amorphous In-Ga-Zn oxide (In:Ga:Zn = 1:3:6), Zn atom (bonded to 4 O; 1.85 Å from the defect) at an O vacancy (charge 0; the missing O was bonded to 1 Ga and 3 Zn; nearest metals Ga at 1.4 Å, Zn at 1.7 Å, Zn at 1.8 Å, Zn at 2.5 Å and Zn at 3.5 Å) / LAK on r2SCAN geometries (remark: such values missed their lab check; a learned potential made the glass) / ⁶⁷Zn NQCC (C_Q): 23.5 MHz
amorphous In-Zn oxide (In:Zn = 1:2), Zn atom (bonded to 3 O; to 4 O without the defect; 2.07 Å from the defect) at an O vacancy (charge +2; the missing O was bonded to 3 Zn; nearest metals Zn at 2.1 Å, Zn at 2.2 Å, Zn at 2.8 Å, Zn at 2.8 Å and Zn at 3.2 Å) / HSE06 on r2SCAN geometries (remark: such values missed their lab check; a learned potential made the glass) / ⁶⁷Zn NQCC (C_Q): 53.1 MHz
amorphous gallium-zinc oxide (1:5 Ga:Zn), Zn atom (bonded to 4 O; 3.03 Å from the defect) at interstitial H (charge +1; as a hydroxyl; nearest metals Ga at 2.5 Å, Zn at 2.6 Å, Zn at 2.9 Å, Zn at 2.9 Å and Zn at 3.0 Å) / LAK on r2SCAN geometries (remark: such values missed their lab check; a learned potential made the glass) / ⁶⁷Zn NQCC (C_Q): 24.8 MHz
amorphous Ga-Zn oxide (Ga:Zn = 5:1), Zn atom (bonded to 6 O at 2.05 to 2.42 Å), defect-free, quenched sample 6 / r2SCAN with semicore states (remark: such values missed their lab check; a learned potential made the glass) / ⁶⁷Zn NQCC (C_Q): 11.0 MHz